Calculated properties

Formula & Space group & Case & Theory & Remark & Result \\
\hline
As₂CaFeMn & I4̄m2, #119 & - & SevenNet-l3i5 (machine-learned potential) & doubtful: it relaxed to a cell whose proportions differ from the given one's by over 8% & elastic constant C44 22.06 GPa; Poisson's ratio (Hill average) 0.341; longitudinal speed of sound in a polycrystal 4.353 km/s; transverse speed of sound in a polycrystal 2.137 km/s; elastic Debye temperature 276.7 K \\
InGaAs2 & P3m1 & (11-20) surface, 8.3 Å film & PBE & doubtful: it includes the strain energy of another functional's geometry & surface energy 0.38 J/m² \\
fcc Co & - & (110) surface plane, t_film = 4.9 Å & PBEsol & - & net moment 1.72 μB per atom \\
GaAl7 & Cmmm & neutral Al vacancy (next to 11 Al and 1 Ga), 32-atom cell & PBEsol & - & mean outward shift of the defect site's first shell of neighbours -0.050 Å; largest shift of a host atom 0.092 Å \\
Mo2ZrTi2N5 & C2/m & - & PET-OMAD-S (machine-learned potential) & - & bulk modulus 275 GPa \\
TiNbRu4Al2 & R-3m & - & r²SCAN+D3(BJ)+SOC & doubtful & density of states within about 0.4 eV of the Fermi level 0.453 states/eV per atom \\
AgCrS₂ & R3m, #160 & (112̄0) surface plane, t_film = 6.9 Å & PBE & - & net moment 0.75 μB per atom \\
CdMgO₈Zn₆ & Cm, #8 & - & r²SCAN & - & mean electron mass 0.20 electron masses \\
C₂NbTa & P6̄m2, #187 & (112̄0) surface plane, t_film = 9.1 Å & r²SCAN & - & density of states within about 0.2 eV of the Fermi level 0.489 states/eV per atom \\
Ru₂TaTi & P4/mmm, #123 & (110) surface plane, t_film = 6.5 Å & rev-vdW-DF2 & - & calculated band gap 0.00 eV \\
O₂Si & C2, #5 & Ga_{Si} defect (site 1 of 3), 1 out of 8 & PBE & - & lattice constant a 7.741 Å; lattice constant b 12.10 Å; lattice constant c 4.971 Å; mean distance from the doped site to its 4 nearest neighbours 1.844 Å; change in volume per atom 2.290 % \\
GeSi3O8 & P2/m & - & SevenNet-l3i5+D3(BJ) (machine-learned potential) & - & energy of formation -2.47 eV per atom \\